Computed values

crystal & symmetry & case & functional & remark & result & experiment \\
\hline
HfTi3AlN3 & P-3m1 & -0.5% uniaxial strain along [0001] & DFT (LDA) & - & length of lattice vector a 2.999 Å; lattice constant c 23.37 Å; mass density 7.137 g cm⁻³; mean nearest-neighbour (NN) spacing 2.178 Å; minimum first-shell coordination distance d_min of N 2.050 Å; maximum first-shell N–neighbour separation r_max 2.169 Å & - \\
SnZrCa2O6 & P4/mmm & - & HSE06@PBE & - & computed bandgap 4.23 eV & - \\
orthorhombic TiBaO3 & - & - & DFT (LDA) & - & average high-frequency dielectric constant 5.627; directionally averaged long-wavelength refractive index 2.372 & refractive index 2.395 (orthorhombic, at 589 nm, least principal value); TiBaO3 (P4mm): electronic permittivity 5.8 (from n squared) \\
Sn3SiGe4 & P-43m & +1.2% biaxial strain in the (001) plane & MACE-MPA-0 (machine-learned potential) & - & volume 27.1 Å³ per atom & - \\
In3GaN3As & P3m1 & +1% biaxial strain in the (11-20) plane & GFN1-xTB (tight binding) & - & volume 18.1 Å³ per atom & - \\
ordered Hf0.5Ti0.5N & Pmmn & - & MACE-MPA-0 (machine-learned potential) & - & G_VRH 163.5 GPa; E_VRH 409.1 GPa; Hill-averaged Poisson ratio 0.251; speed of sound (longitudinal, polycrystalline) 7.028 km/s; polycrystalline transverse sound velocity 4.051 km/s; θD^el 609.6 K & - \\
SnMo3S5Se3 & P3m1 & -2% uniaxial strain along [11-20] & PBE+D3(BJ) & - & volume 19.0 Å³ per atom & - \\
KCuMoN2 & P-4m2 & - & optB88-vdW & doubtful & N(E) within ~0.2 eV of EF 0.574 states/eV per atom & - \\
CdTeMoO6 & P-421m & +1% biaxial strain in the (001) plane & DFT (LDA) & - & computed bandgap 2.81 eV & unstrained CdTeMoO6 (tetragonal, P-421m): band gap 3.59 eV \\
MnCa3O4 & P4/mmm & - & r2SCAN+rVV10 & not the ground state & directionally averaged hole effective mass (harmonic mean) 0.877 mₑ; maximum site-projected spin moment 4.244 Bohr magnetons & - \\
Ga2S2Te & I41md & -3.6% biaxial strain in the (001) plane & r2SCAN+rVV10 & doubtful & electron band mass 0.36 mₑ & - \\
Ga5PAs3Sb & R3m & - & GFN1-xTB (tight binding) & - & volume 24.7 Å³ per atom & - \\